Computed values

When a two-dimensional crystal of MoSeTe is calculated with r2SCAN (remark: doubtful: it includes the strain energy of another functional's geometry), the formation energy per atom is -0.42 eV atom⁻¹.